Calculated properties

When platinum tin sulfide (PtSnS$_{4}$) (#10) (T = 600 K) is calculated with r2SCAN+rVV10, the cubic anharmonic force as a percentage of the harmonic force at classical thermal displacements is 19, the percentage share of four-phonon interactions in the scattering of heat-conducting phonons is 8 and the percentage contribution of tunneling to thermal conductivity is 1.

We ran r2SCAN and HSE06 on BaCaFeN2 (C2/m) and found that its high-frequency dielectric constant is 6.37, its ionic permittivity is 7.33, its index of refraction is 2.52, its Δn is 0.328, its sub-bandgap reflectance is 0.187 and its optical polarizability is 15.1 Å³ per formula unit.

When Ba2YGeS5 (Cmc21) is calculated with r2SCAN + SOC (remark: The undoped crystal's own electrons and holes change the coefficient by 10 μV/K or more up to 10²¹ per cm³ at 300 K, up to 10²¹ at 600 K and up to 10²¹ at 900 K, and the second set's often at heavier doping and lower temperature too. Those values, of which some even have their sign reversed, hang on the overlap, and on giving electrons and holes the same relaxation time. r2SCAN can close a real gap. HSE06 gives these bands no gap), the thermoelectric power of the undoped crystal parallel to the a axis at 300 K is 1 μV/K, the thermoelectric power of the undoped crystal parallel to the a axis at 600 K is 0 μV/K, the thermoelectric power of the undoped crystal parallel to the a axis at 900 K is 0 μV/K, the Seebeck coefficient S$_{b}$ of the undoped material at 300 K is -2 μV/K, the Seebeck coefficient S$_{b}$ of the undoped material at 600 K is -6 μV/K and the Seebeck coefficient S$_{b}$ of the undoped material at 900 K is -12 μV/K.

When zinc manganese chromium selenide (ZnMnCr$_{4}$Se$_{8}$) (#216) (T = 300 K) is calculated with DFT (r2SCAN), the phonon thermal conductivity is 11 W/(m·K), the lattice thermal conductivity κ$_{pure}$ of isotopically pure material is 11 W/(m·K), the κ$_{lat}$ (grain size 100 nm) is 4.8 W/(m·K), the lattice thermal diffusivity is 6.0 mm²/s, the volumetric heat capacity at constant volume is 1.82 MJ/(m³ K) and the C$_{v}$-weighted anharmonic phonon linewidth as % of frequency is 0.64.